Calculated properties

Calculations on the (010) face of monoclinic Nb$_{2}$Te$_{3}$ in C2/m, no. 12 (3.6 Å thick layer) with PBEsol yield a theoretical band gap of 0.2 eV.
Calculations on the (111) surface of Co3Pd in Pm-3m (4.1 Å film) with PBEsol+SOC yield a theoretical band gap of 0.0 eV.
With HSE06, we obtain for hexagonal Mn$_{3}$Fe in P6$_{3}$/mmc, no. 194 a theoretical band gap of 0.0 eV.
Calculations on the (11-20) face of rhombohedral Sc$_{5}$C in R-3m, no. 166 (6.5 Å thick layer) with r2SCAN+D3(BJ) yield a theoretical band gap of 0.0 eV.
In experiments on bulk CdO (Fm-3m), the optical gap is 2.3 eV (direct). With HSE12, we obtain for the (0001) face of hexagonal CdO in P6$_{3}$/mmc, no. 194 (7.1 Å thick layer) a theoretical band gap of 2.1 eV.
Calculations on a (100) slab of PdAu (thickness ≈ 9 Å, indexed as {0001} in the underlying hexagonal cell, Hg substituted for the outermost Au) with HSE06 yield a theoretical band gap of 0.0 eV.
Calculations on the (010) surface of Ir5Pt in Cmmm (17.3 Å film) with PBEsol yield a theoretical band gap of 0.0 eV.
When bulk InP (F-43m) is measured, the band gap is 1.3 eV (300 K). With HSE12s, we obtain for the (100) face of tetragonal InP in P4$_{2}$/mnm, no. 136 (14.3 Å thick layer) a theoretical band gap of 1.8 eV.